Computed values

| Crystal | Symmetry | System | Method | Result |
|---|---|---|---|---|
| caesium calcium iodide (CsCaI3) | Cmcm | - | r2SCAN+rVV10 | calculated direct gap Eg^dir 3.96 eV |
| Tc3SnAs6 | Cmce | - | HSE06 | calculated direct gap Eg^dir 1.16 eV |
| LiSrWN3 | Cc | - | HSE06 | calculated direct gap Eg^dir 3.71 eV; calculated energy gap including spin-orbit interaction 3.54 eV |
| double perovskite Ca2GaTaO6 | - | - | r²SCAN | calculated direct gap Eg^dir 5.05 eV |
| RbInBr2 | Amm2 | - | HSE06 | calculated direct gap Eg^dir 2.59 eV |
| Lu2In4O9 | P-3c1 | - | r²SCAN | calculated direct gap Eg^dir 2.62 eV |
| LiTaSiO5 | P21/c | - | HSE06 | calculated direct gap Eg^dir 5.55 eV |
| NaZn2ScS4 | Pmn21 | - | HSE06 | calculated direct gap Eg^dir 3.82 eV |
| B3AsSe6 | Pa-3 | - | HSE06 | calculated direct gap Eg^dir 3.22 eV |
| Bi6UO12 | R-3 | - | HSE06 | calculated direct gap Eg^dir 3.33 eV |
| indium orthovanadate-V | - | no spin | r2SCAN+rVV10 | calculated direct gap Eg^dir 1.99 eV |
| WOI3 | Immm | - | HSE06 | calculated direct gap Eg^dir 0.99 eV |